## beta-gallium oxide (#12), Sc incorporated on the Ga sublattice, oct. Ga site, uncharged, defect conc. 1E20/cm³
HSE06 (partly with r2SCAN force constants) + T-matrix and Boltzmann transport results
remark: the same calculation in r2SCAN missed its lab check
mean phonon scattering rate at 1.5 THz due solely to defect-induced IFC changes: 0.25 ns⁻¹
mean phonon scattering rate at 2 THz due solely to defect-induced IFC changes: 0.97 ns⁻¹
mean phonon scattering rate at 3 THz due solely to defect-induced IFC changes: 4.8 ns⁻¹
mean phonon scattering rate at 4 THz due solely to defect-induced IFC changes: 19 ns⁻¹
mean phonon scattering rate at 6 THz due solely to defect-induced IFC changes: 11 ns⁻¹

## 3C-silicon carbide, Te incorporated on the C sublattice, N_defect = 1e20 cm^-3, charge state +2, free-carrier scattering omitted
PBEsol (partly with r2SCAN force constants) + T-matrix and Boltzmann transport results
remark: the same calculation in r2SCAN missed its lab check on dopants that give free carriers; the defect's scattering is probably a little low
mean phonon scattering rate at 2 THz due solely to defect-induced IFC changes: 0.097 ns⁻¹
mean phonon scattering rate at 3 THz due solely to defect-induced IFC changes: 0.58 ns⁻¹
mean phonon scattering rate at 4 THz due solely to defect-induced IFC changes: 2.4 ns⁻¹
mean phonon scattering rate at 6 THz due solely to defect-induced IFC changes: 33 ns⁻¹
mean phonon scattering rate at 8 THz due solely to defect-induced IFC changes: 170 ns⁻¹
mean phonon scattering rate at 12 THz due solely to defect-induced IFC changes: 75 ns⁻¹

## diamond (carbon), Ni at a substitutional site, charge state +1, 1 unpaired electron, free-carrier scattering neglected, defect concentration 1 × 10²⁰ cm⁻³
HSE06 (partly with r2SCAN force constants) + T-matrix and Boltzmann transport results
remark: the same calculation in r2SCAN missed its lab check on dopants that give free carriers; leaves out scattering by the defect's spin or reorientation; rough, as its spin state depends on the k-points; rough, as a distortion around the defect is nearly unstable
mean phonon scattering rate at 4 THz due solely to defect-induced IFC changes: 1000 ns⁻¹
mean phonon scattering rate at 6 THz due solely to defect-induced IFC changes: 120 ns⁻¹
mean phonon scattering rate at 8 THz due solely to defect-induced IFC changes: 73 ns⁻¹
mean phonon scattering rate at 12 THz due solely to defect-induced IFC changes: 82 ns⁻¹
mean phonon scattering rate at 16 THz due solely to defect-induced IFC changes: 160 ns⁻¹
mean phonon scattering rate at 24 THz due solely to defect-induced IFC changes: 110 ns⁻¹